Task: estimate the harmonic transition-state theory on rev-vdW-DF2 result for the elementary step Ru(C$_{6}$H$_{6}$)(chd)(ads) → Ru(cyclo[CCHCHCHCHCH])(chd)(ads) + H(ads) on CO-precovered Ru(0001) (7.5 CO per nm²) (1.59 nm² cell, chd: 1,3-cyclohexadiene) (remark: this method missed its lab check on clean surfaces' barriers; any barrier to entering the layer is left out).
Answer: base-10 logarithm of the reaction probability per incident gas molecule at 300 °C, if not blocked by the layer 0.0

Task: estimate the harmonic transition-state theory on optB88-vdW//rev-vdW-DF2 result for the dissociation of adsorbed CH$_{3}$CH$_{2}$OH into CH$_{3}$CH$_{2}$O* and H* on Ir(111) bearing 1.9 hexafluoroacetylacetonate per nm² (1.61 nm² cell, hfac: hexafluoroacetylacetonate) (remark: the same calculation in rev-vdW-DF2 missed its lab check on clean surfaces' barriers; any barrier to entering the layer is left out).
Answer: base-10 logarithm of the reaction probability per incident gas molecule at 300 °C, if not blocked by the layer -1.7

Q: What does harmonic transition-state theory on r2SCAN+rVV10//rev-vdW-DF2 give for the conversion of one adsorbed N$_{2}$H$_{4}$ to 2 adsorbed NH$_{2}$ species on the molybdenum (110) surface precovered by CH$_{2}$CHCHCH$_{2}$ at an areal density of 1.8 per nm² (A = 1.12 nm²) (remark: the same calculation in rev-vdW-DF2 missed its lab check on clean surfaces' barriers; the layer has a lower arrangement that the search missed; any barrier to entering the layer is left out)?
A: The base-10 logarithm of the reaction probability per incident gas molecule at 300 °C, if not blocked by the layer is 0.0.

Task: estimate the harmonic transition-state theory on optB88-vdW//rev-vdW-DF2 result for the reaction TiCpCl3* → Ti(cyclo[CCHCHCHCH])Cl3* + H* on Al-terminated γ-TiAl(110) precovered with 7.3 CH3 per nm² (1.37 nm² cell) (remark: the same calculation in rev-vdW-DF2 missed its lab check on clean surfaces' barriers; the barrier may be too high, as the path starts above the reactants' lowest state; the surface itself rearranges; counts from the reactant's rearranged layer; the top may be too high, as its layer is in a higher form than the reactant's; a lower path, on which other bonds change too, may exist; may be too fast, as any rise to the separated fragments isn't counted).
Answer: base-10 logarithm of the reaction probability per incident gas molecule at 300 °C, if not blocked by the layer -18.9